First-principles data

Crystal  Space group  System  Theory  Result
Hf3TaC4  P-43m  -  MS2  DOS near EF (about ±0.4 eV) 0.299 states/eV per atom
rock-salt MgSe  Fm-3m  point defect V_Mg^0, periodic cell with 54 atoms  r²SCAN  average displacement of first-nearest-neighbor atoms away from the defect site 0.068 angstrom; maximum host-atom displacement 0.068 angstrom
SnGeBi4Se8  -  sheet  GGA-PBEsol  a-axis lattice constant 4.077 angstrom; lattice parameter b 7.065 angstrom; mean nearest-neighbour distance 2.815 angstrom; vertical distance between the top and bottom atoms 10.59 angstrom; mean Bi–neighbor distance (6 nearest neighbors) 2.948 angstrom
Pd2Ni3  -  (100) film, about 7 Å thick ({211} on the underlying cubic axes), with Pt for the outermost Pd  GGA-PBEsol  total magnetic moment per atom 0.6 μ_B/atom